Computed values

## OH-terminated SiO2(101) (α-cristobalite, single silanols, 4.9 OH nm⁻²), etch step (*O)3Si(CH3) + HCl(g) → (*O)3SiCl + CH4(g) (HCl replacing CH3), 1.63 nm² cell
transition-state theory on r2SCAN+rVV10 results
remark: this method missed its lab check on barriers
log10 of the elementary-step rate constant in s⁻¹ from the adsorbed state at T = 25 °C: -22.2
log10 of the elementary-step rate constant in s⁻¹ from the adsorbed state at T = 250 °C: -7.3
log10 of the elementary-step rate constant in s⁻¹ from the adsorbed state at T = 600 °C: 0.6

## (0001) face of beta-Si3N4 carrying 6.0 NH2 and 6.0 NH groups per square nanometer, etch step (*N)2(*NH)Sn(NH2) + HF(g) → (*N)2(*NH)SnF + NH3(g) (HF replacing NH2; Sn in place of the reacting Si atom), 1.50 nm² cell
transition-state theory on r2SCAN+rVV10 results
remark: this method missed its lab check on barriers
log10 of the elementary-step rate constant in s⁻¹ from the adsorbed state at T = 25 °C: 7.5
log10 of the elementary-step rate constant in s⁻¹ from the adsorbed state at T = 250 °C: 9.7
log10 of the elementary-step rate constant in s⁻¹ from the adsorbed state at T = 600 °C: 10.9

## hydroxylated α-Al2O3(0001) slab carrying 15.3 bridging OH groups per square nanometre, reaction O-SiH(NMe2)2* + H2O → O-SiH(NMe2)(OH)* + HNMe2 (co-reactant's ligand exchange; following O-H* + SiH(NMe2)3 → O-SiH(NMe2)2* + HNMe2; the grafted Si is bonded to one O of the surface), 1.37 nm² cell
transition-state theory on rev-vdW-DF2//r2SCAN+rVV10 results
remark: r2SCAN+rVV10 missed its lab check on barriers; a higher saddle may lie on the way
log10 surface reaction rate constant (s⁻¹, from the adsorbed state, 300 °C): -3.7
log10 surface reaction rate constant (s⁻¹, from the adsorbed state, 400 °C): -1.4

## H-Si(110) surface with each top Si atom singly terminated, etch step (*Si)(*SiH)SiCl2 + HCl(g) → (*Si)SiCl3 + *SiH2 (HCl breaking the Si-Si chain bond; once the site has reacted with 1 HCl), 1.25 nm² cell
transition-state theory on r2SCAN+rVV10 results
remark: this method missed its lab check on barriers
log10 of the elementary-step rate constant in s⁻¹ from the adsorbed state at T = 25 °C: -15.1
log10 of the elementary-step rate constant in s⁻¹ from the adsorbed state at T = 250 °C: -3.7

## otherwise H-covered Si(110), reaction I* + H* → HI(g) (recombinative desorption) at two bonded surface atoms (Si-I and Ge-H), 1.25 nm² cell
transition-state theory on r2SCAN+rVV10 results
remark: this method missed its lab check on barriers; the products lie above the transition state; the saddle may be that of another motion
common logarithm of the barrier-crossing rate coefficient in s⁻¹ at 400 °C: -4.8
common logarithm of the barrier-crossing rate coefficient in s⁻¹ at 600 °C: -0.6
common logarithm of the barrier-crossing rate coefficient in s⁻¹ at 800 °C: 2.0
common logarithm of the barrier-crossing rate coefficient in s⁻¹ at 1000 °C: 3.8

## otherwise unpassivated GaN(10-10) surface, reaction CH3* + H* → CH4(g) (recombinative desorption) at two bonded surface atoms (B-CH3 and N-H), 1.32 nm² cell
transition-state theory on RPBE//r2SCAN+rVV10 results
remark: r2SCAN+rVV10 missed its lab check on barriers
base-10 logarithm of the barrier-crossing rate constant in s⁻¹ at 700 °C: 3.6
base-10 logarithm of the barrier-crossing rate constant in s⁻¹ at 900 °C: 5.3
base-10 logarithm of the barrier-crossing rate constant in s⁻¹ at 1100 °C: 6.5

## Ge(111), with one H on each top Ge atom, etch step (*Ge)GeHCl2 → *GeH + GeCl2(g) (GeCl2 leaving), 1.25 nm² cell
transition-state theory on HSE06-D3(BJ)//r2SCAN+rVV10 with a CCSD(T) cluster correction results
remark: r2SCAN+rVV10 missed its lab check on barriers
log₁₀[k(25 °C)/s⁻¹] for the barrier-crossing step: -17.4
log₁₀[k(250 °C)/s⁻¹] for the barrier-crossing step: -4.4
log₁₀[k(600 °C)/s⁻¹] for the barrier-crossing step: 2.5

## fluorinated bixbyite Y2O3(111) with 3.1 F/nm², ligand transfer F* + SiHCl(CH3)2 → Cl* + SiHF(CH3)2, which hands Cl to a top Y atom (originally bonded to 3 O and 3 F), 1.94 nm² cell
transition-state theory on r2SCAN+rVV10 results
remark: this method missed its lab check on barriers; the reagent may bind far more strongly at the surface's O
log10 k_ads→TS (s⁻¹) at 150 °C, adsorbed state as reactant: 0.0
log10 k_ads→TS (s⁻¹) at 250 °C, adsorbed state as reactant: 2.3
log10 k_ads→TS (s⁻¹) at 350 °C, adsorbed state as reactant: 3.9

## hydroxylated wurtzite ZnO(10-10) with 3.0 singly coordinated (terminal) OH, 3.0 bridging OH and 3.0 H2O per nm², reaction O-H* + AlCl3 → O-AlCl2* + HCl (first ligand exchange), 1.34 nm² cell
transition-state theory on RPBE//r2SCAN+rVV10 results
remark: r2SCAN+rVV10 missed its lab check on barriers; other bonds change too
decadic logarithm of the kinetic constant in 1/s for an intermediate crossing the barrier at 100 °C: 6.4
decadic logarithm of the kinetic constant in 1/s for an intermediate crossing the barrier at 200 °C: 7.9
decadic logarithm of the kinetic constant in 1/s for an intermediate crossing the barrier at 300 °C: 8.9
decadic logarithm of the kinetic constant in 1/s for an intermediate crossing the barrier at 400 °C: 9.6